First-principles data

Task: estimate the HSE06 hybrid DFT result for an Al3≡N• dangling bond near the Al2O3/Al0.25Ga0.75N(0001) interface (1.3 Å deep in Al0.25Ga0.75N, interface 2, N-face (000-1) Al0.25Ga0.75N/Al2O3) (remark: one site in one model; this method missed its lab check).
Answer: isotropic N-14 hyperfine coupling constant of the atom with the largest spin density, charge state +1 12.6 MHz